DFT results

* (0001) Ba3Sn2 surface (R-3): r2SCAN+rVV10 surface energy σ 0.50 J/m^2